non-crystalline InGaZnO4, O atom (bonded to 1 In, 1 Ga and 1 Zn; 3.84 Å from the defect) at interstitial H (charge -1; as H on metal; nearest metals In at 1.8 Å, Zn at 2.0 Å, In at 2.2 Å, In at 2.7 Å and Zn at 2.8 Å) by r²SCAN (remark: such values missed their lab check; a learned potential made the glass; usually not the lowest form at this charge) → quadrupole coupling C_Q of ¹⁷O 4.93 MHz, field-gradient asymmetry η 0.50